Computed values

HSE06 predicts that CsRbAgBi (P21/m) has a volume of 43 Å³ per atom.
r2SCAN+rVV10 gives BS (P63/mmc) a volume of 11 Å³ per atom.